Within GGA-PBEsol, the point defect S_O (site 4 of 4) in K₂ZnSi₂O₆ in C222₁, no. 20 (substituted fraction x = 1/24) is found to have an energy of substitution of 2.69 eV.